Calculated properties

Within r2SCAN shifted to the HSE06 gap, Tl3Sc(PO4)2 in P-3m1 is found to have a direct absorption edge (α = 1 μm⁻¹) of 4.73 eV, a calculated onset energy in excess of the band gap Eg of 0.12 eV, a direct absorption edge (α = 10 μm⁻¹) of 4.88 eV, a direct absorption coefficient at 589 nm of 0.00 per μm and an ideal solar cell efficiency for a 0.5 μm thick absorber with direct absorption only of 0.0 %.
Within r2SCAN+U shifted to the HSE06 gap, BaFe(PO4)(OH) in P212121 is found to have a direct absorption edge (α = 1 μm⁻¹) of 4.50 eV, a calculated onset energy in excess of the band gap Eg of 0.34 eV, a direct absorption edge (α = 10 μm⁻¹) of 6.20 eV, a direct absorption coefficient at 589 nm of 0.00 per μm and an ideal solar cell efficiency for a 0.5 μm thick absorber with direct absorption only of 0.0 %.
Within r2SCAN shifted to the HSE06 gap, NpPtCaO₆ in No. 163 is found to have a direct absorption edge (α = 1 μm⁻¹) of 3.16 eV, a calculated onset energy in excess of the band gap Eg of 0.16 eV, a direct absorption edge (α = 10 μm⁻¹) of 3.57 eV, a direct absorption coefficient at 589 nm of 0.00 per μm and an ideal solar cell efficiency for a 0.5 μm thick absorber with direct absorption only of 3.0 %.
Within r2SCAN+rVV10 shifted to the HSE06 gap, ReAgO₂F₄ in No. 113 is found to have a direct absorption edge (α = 1 μm⁻¹) of 3.77 eV, a calculated onset energy in excess of the band gap Eg of 0.37 eV, a direct absorption edge (α = 10 μm⁻¹) of 4.26 eV, a direct absorption coefficient at 589 nm of 0.00 per μm and an ideal solar cell efficiency for a 0.5 μm thick absorber with direct absorption only of 0.8 %.
MgBaB₂O₅ in No. 14 was studied in r2SCAN shifted to the HSE06 gap, where its direct absorption edge (α = 1 μm⁻¹) equals 6.82 eV, its calculated onset energy in excess of the band gap Eg equals 0.36 eV, its direct absorption edge (α = 10 μm⁻¹) equals 7.90 eV, its direct absorption coefficient at 589 nm equals 0.00 per μm and its ideal solar cell efficiency for a 0.5 μm thick absorber with direct absorption only equals 0.0 %.
Within r2SCAN+rVV10 shifted to the HSE06 gap, Pb(NH3)2F2 in C2/m is found to have a direct absorption edge (α = 1 μm⁻¹) of 4.79 eV, a calculated onset energy in excess of the band gap Eg of 0.48 eV, a direct absorption edge (α = 10 μm⁻¹) of 5.39 eV, a direct absorption coefficient at 589 nm of 0.00 per μm and an ideal solar cell efficiency for a 0.5 μm thick absorber with direct absorption only of 0.0 %.
Within r2SCAN+rVV10 shifted to the HSE06 gap, Cd(CH₄N₂S)₂(SCN)₂ in No. 2 is found to have a direct absorption edge (α = 1 μm⁻¹) of 4.80 eV, a calculated onset energy in excess of the band gap Eg of 0.16 eV, a direct absorption edge (α = 10 μm⁻¹) of 4.98 eV, a direct absorption coefficient at 589 nm of 0.00 per μm and an ideal solar cell efficiency for a 0.5 μm thick absorber with direct absorption only of 0.0 %.
NaCsO in No. 129 was studied in r2SCAN+rVV10 shifted to the HSE06 gap, where its direct absorption edge (α = 1 μm⁻¹) equals 3.58 eV, its calculated onset energy in excess of the band gap Eg equals 0.06 eV, its direct absorption edge (α = 10 μm⁻¹) equals 4.43 eV, its direct absorption coefficient at 589 nm equals 0.00 per μm and its ideal solar cell efficiency for a 0.5 μm thick absorber with direct absorption only equals 0.9 %.